Calculated properties

Compound, Method, Remark, log10 of the effective first-order rate constant in s⁻¹ for 100 Pa of coreactant at 200 °C, log10 of the effective first-order rate constant in s⁻¹ for 100 Pa of coreactant at 300 °C, log10 of the effective first-order rate constant in s⁻¹ for 100 Pa of coreactant at 400 °C
the gas-phase reaction RhCp(CO)2 + NH3 → Rh(NH2)(CO)2 + CpH, transition-state theory on CCSD(T)//PBE0-D3(BJ), not checked against measurements; the saddle lies below the separated products; the barrier from the reactants' complex may be much higher, -12.6, -10.0, -8.2